Calculated properties

Crystal, Symmetry, System, Theory, Calculated E_g (direct) [eV]
strontium dihydride, -, "thin film exposing the (001) face, about 14 Å thick, with fluorine in place of the outermost hydrogen", GGA-PBE, 2.967
PtS4Sn, P2/m, "ultrathin sheet, layer count 1", rev-vdW-DF2, 1.765